At the BLYP+D3 level, a neutral O-site vacancy in Ba₃OSn in Imma (30-atom cell) shows a total spin moment per cell of 0.000 μ_B and a largest on-site spin moment of 0.000 μ_B. According to DFT-PBEsol, a (10-11)-oriented surface of CuNi in R-3m (4.3 Å film) has a magnetization M of 0.2 Bohr magnetons per atom. According to DFT-HSE06, the (010) surface of Au3In2Bi in Cmcm (7.7 Å film) (remark: doubtful: it includes the strain energy of another functional's geometry) has a surface formation energy of 0.7 J/m2. According to PET-OMAD-S (machine-learned potential), SSb₂Y₃ in P-3m1 has an atomic volume of 26 A^3/atom. At the DFT-PBEsol level, a neutral Cs-site vacancy (site 1 of 2) in AcCs₂LaS₄ in P2/m (32-atom cell) (remark: doubtful: the moment doesn't fit the electron count, so bands are partly filled on this k-mesh) shows a total spin moment per cell of 0.737 μ_B and a largest on-site spin moment of 0.055 μ_B. According to DFT-r2SCAN, Cr₄Fe in C2/m (remark: doubtful; without LO-TO splitting) has a top zone-centre optical mode of 318 cm^-1. According to MACE-MPA-0 (machine-learned potential), Ca₃O₅S in Imm2 has a ΘD (elastic) of 446.7 K. At the DFT-HSE06 level, K4Ag2Au2SeS3 in Imm2 shows an electron effective mass of 0.21 m0. According to PET-OMat-S (machine-learned potential), TaW2S4Se2 in Cm (remark: doubtful: it includes the strain energy of another functional's geometry) has an E_f of -0.8 eV per atom. According to r2SCAN+D3(BJ), a (100)-oriented surface of Ag₅Sn in Cmmm (8.4 Å film) has a workfunction of 4.3 eV. At the r2SCAN+SOC level, BrCaI₂Rb in P2₁/m shows an electron effective mass of 0.79 m0. At the DFT-HSE06 level, a neutral Sn-site vacancy (next to 1 C) in CGe₅Si₃Sn₃ in Cm (36-atom cell) shows a DOS near EF (about ±0.4 eV) of 0.151 states/eV per atom. At the PBEsol+D3(BJ) level, a (001)-oriented surface of F₆SnSr in Fm-3m (13.1 Å film) shows a computed minimum direct band gap of 4.707 eV. At the DFT-PBEsol level, the (11-20) surface of IrCo2Ni in P-6m2 (6.5 Å film) shows a computed energy band gap of 0.0 eV. At the DFT-PBEsol level, a (110)-oriented surface of MgSO₄ (magnesium sulphate) in I4₁/amd (4.7 Å film) shows an ionisation energy of 7.9 eV. According to HISS, an atomically thin sheet of HfS₅Se₃Sn₃ in Pm (1 layer) has a computed minimum direct band gap of 1.955 eV and a harmonic mean of the directional hole effective masses of 0.308 m0. At the DFT (LDA) level, Cu₁₂GaInSn₂ in P-6m2 shows a DOS near EF (about ±0.4 eV) of 0.291 states/eV per atom. At the r2SCAN+SOC level, a (001)-oriented surface of GeLaPt₂ in Pnma (8.8 Å film) shows a computed energy band gap of 0.0 eV. According to DFT (LDA), Hg substituting for In in ScInF4 in C2/c (1 in 6) has a total spin moment per cell of 0.941 μ_B and a largest on-site spin moment of 0.406 μ_B. According to vdW-DF-C09, a (100)-oriented surface of Au₂BaGaMg in I-4m2 (8.9 Å film) has a workfunction of 2.8 eV. At the DFT-PBEsol level, Co₂ILiO₆ in R3 shows an E_f of -1.0 eV per atom. According to r2SCAN+rVV10, substitutional Ni on the Pd site (10-fold site) in CaPd₁₂ in P6/mmm (1 in 36) has a DOS near EF (about ±0.4 eV) of 1.279 states/eV per atom, a spin polarisation in the vicinity of the Fermi level of -7.52 % and a largest on-site spin moment of 1.208 μ_B. At the MACE-MPA-0 (machine-learned potential) level, Ag₂LaSn in P6₃/mmc shows a K0 of 70 GPa. According to PBE0, substitutional Ni on the Cu site (site 2 of 2) in kesterite-type CZGS (25% Ni) has a total spin moment per cell of 1 μ_B and a largest on-site spin moment of 0.930 μ_B. According to SevenNet-l3i5 (machine-learned potential), substitutional Ir on the Co site in CoCrPt₂ in P4/mmm (1 in 8) has an energy of substitution of -0.2 eV. At the DFT-r2SCAN level, H₆LiNaO₁₂Si₄ in Cc shows an electron effective mass of 0.51 m0. At the MS2 level, TeTi₃ in Pm-3n shows a computed energy band gap of 0.0 eV. According to PET-OMAD-S (machine-learned potential), Sc3PdAl3Si2 in P-62m has a K0 of 104 GPa. At the DFT (LDA) level, a neutral Zr-site vacancy (site 3 of 8) in As₄Zr₇ in P-1 (44-atom cell, Zr-rich) (remark: doubtful: it includes the strain energy of another functional's geometry) shows an energy of formation of 2.9 eV. According to DFT-r2SCAN, CN₂Ti₉Zn₃ in P-3m1 has a calculated density of 5.330 g/cm³, an average distance from each atom to its closest neighbor of 2.221 Å, an a-axis length of 5.811 Å, a cell parameter along the c axis of 7.105 Å, an average distance d_avg from N to the 6 nearest atoms of 2.049 Å and an average distance d_avg from C to the 6 nearest atoms of 2.062 Å. At the DFT-r2SCAN level, substitutional Sb on the Te site (4-fold site) in SnTe₈Ti₄ in R-3m (1 in 16) (remark: doubtful) shows an energy of substitution of 0.7 eV. At the DFT-HSE06 level, Ag₄Al₅Ni in Pm shows a DOS near EF (about ±0.4 eV) of 0.209 states/eV per atom.